the oxidation of the Ge–Ge bond in the germanium cluster model Ge(GeH3)(OH)F–GeH3 by HO2⁻ in aqueous solution (3 extra explicit H2O, [etchant] = 1 M, multistep oxidation pathway) was studied in LC-ωPBE-D3(BJ)/SMD//B3LYP-D4 (remark: this method missed its lab check; ωB97M-V's barriers for Ge and SiGe are far above those from measured etch rates), where its Δ‡G at 25 °C (greatest increase from the reactants or any preceding local minimum) equals 95.3 kJ/mol and its log₁₀(k_TST/s⁻¹) per bond (25 °C, [etchant] = 1 M) equals -3.9. diffusion of the pair of substitutional Ti and a vacancy on Al sites in bulk CsCl-type RhAl was studied in DFT (r2SCAN) (remark: not checked against measurements), where its diffusion barrier equals 2.90 eV. The reaction Si-C + H2 → Si-H + H-C of one molecule with one Si-C bond in hydrogenated amorphous silicon carbonitride (SiCN:H) with 21% H (modelled as Si46N32C26H28) (at one 1.91 Å bond picked as typical, with the attacked Si bonded to 2 N and 2 C, and the leaving C to 1 H and 3 Si at angles of 97°, 112° and 127° to the bond, before the molecule comes) was studied in r2SCAN+rVV10 (remark: the glass is a bond-switching model), where its Bader effective charge of the Si being attacked equals 2.90 e and its Bader charge on the leaving C atom equals -2.11 e. Within r2SCAN+rVV10, a C atom (in C2H3O2; bonded to 2 O and C) of the adsorbed product of the step OH* + AcOH → OAc* + H2O on hydroxylated β-Ga2O3(010), with 5.8 terminal OH and 5.8 bridging OH per nm² (coverage 0.73 per nm²) (remark: the product may have lower forms) is found to have a shortest C-O bond distance of 1.26 Å, a longest C-O bond distance of 1.29 Å, a bonded C–C distance of 1.49 Å and a Δz above the uppermost heavy atom of the adsorbate-free surface of 0.5 Å.